Task: estimate the DFT (PBEsol) result for Fe substituting for Si in Cu2CdSiS4 in Pmn21 (1 in 4).
Answer: net spin moment of the cell 4 μB and largest spin moment on one atom 3.009 μB

Task: estimate the r2SCAN meta-GGA result for the neutral N vacancy (site 3 of 6) in gallium aluminum nitride (GaAlN₂) in Cm (36-atom supercell) (remark: doubtful: two programs disagree under PBEsol).
Answer: net spin moment of the cell 0.999 μB

Task: estimate the r2SCAN meta-GGA result for the neutral Ba vacancy (next to 2 S, 3 Se and 1 Te) in Ba₆SSe₃Te₂ in C2/m (36-atom supercell) (remark: doubtful: the moment doesn't fit the electron count, so bands are partly filled on this k-mesh).
Answer: net spin moment of the cell 1.109 μB and largest spin moment on one atom 0.348 μB

Task: estimate the r2SCAN+rVV10 result for the neutral Se vacancy in Cd₄MnSe₄Te in I4̄ (30-atom supercell).
Answer: net spin moment of the cell 15 μB and largest spin moment on one atom 4.510 μB

Task: estimate the r2SCAN+D3(BJ) result for the neutral Al vacancy (site 3 of 4) in In₄Al₄PAs₇ in R3m (48-atom supercell) (remark: doubtful: the moment doesn't fit the electron count, so bands are partly filled on this k-mesh).
Answer: net spin moment of the cell 0.875 μB and largest spin moment on one atom 0.075 μB

Task: estimate the r2SCAN+rVV10 result for Pb substituting for In in Li2InAlSe4 in I-42m (1 in 4) (remark: doubtful).
Answer: net spin moment of the cell 0.067 μB and largest spin moment on one atom 0.009 μB

Q: What does DFT-LDA give for Sb incorporated on the Se sublattice (site 2 of 2) in SeS in P2₁2₁2₁ (substitution level 1/16)?
A: The net spin moment of the cell is 1 μB and the largest spin moment on one atom is 0.642 μB.

Task: estimate the r2SCAN meta-GGA result for the neutral I vacancy (site 1 of 3) in cesium tantalum iodide (CsTaI₆) in C2/c (32-atom supercell).
Answer: net spin moment of the cell 1 μB and largest spin moment on one atom 0.660 μB

Q: What does r2SCAN meta-GGA give for Nb substituting for Ce in ceria (CeO2) in Fm-3m (1 in 8)?
A: The net spin moment of the cell is 1.001 μB and the largest spin moment on one atom is 0.166 μB.

Task: estimate the r2SCAN meta-GGA result for the neutral Na self-interstitial in NaAlP₂S₆ in Fdd2 (40-atom supercell) (remark: doubtful).
Answer: net spin moment of the cell 0.500 μB and largest spin moment on one atom 0.045 μB

Task: estimate the BLYP result for Rh substituting for Mo in ZnMoO4 in P2/c (1 in 4).
Answer: net spin moment of the cell 3 μB and largest spin moment on one atom 1.183 μB

Task: estimate the MS-PBEl result for Ge incorporated on the O sublattice (next to 4 Ca) in calcium tantalum oxide (Ca₂Ta₂O₇) in Fd3̄m (substitution level 1/28).
Answer: net spin moment of the cell 2 μB and largest spin moment on one atom 0.697 μB

Q: What does r2SCAN+rVV10 give for neutral H at an interstitial site in Ba₂CoGe₂O₇ in P4̄2₁m (24-atom supercell)?
A: The net spin moment of the cell is 5 μB and the largest spin moment on one atom is 2.531 μB.

Task: estimate the LAK result for the neutral As vacancy (site 1 of 2) in Al₇P₅As₂ in R3m (56-atom supercell) (remark: doubtful).
Answer: net spin moment of the cell 1 μB

Q: What does r2SCAN+rVV10 give for the neutral Cl vacancy (1-fold site) in iron chloride (FeCl₄) in Cmmm (40-atom supercell) (remark: doubtful: the moment doesn't fit the electron count, so bands are partly filled on this k-mesh)?
A: The net spin moment of the cell is 1.545 μB and the largest spin moment on one atom is 3.857 μB.

Task: estimate the r2SCAN+rVV10 result for Ge incorporated on the Ga sublattice (site 4 of 7) in Ga₇AlSe₅S₃ in P3m1 (substitution level 1/21) (remark: doubtful).
Answer: net spin moment of the cell 0.250 μB and largest spin moment on one atom 0.051 μB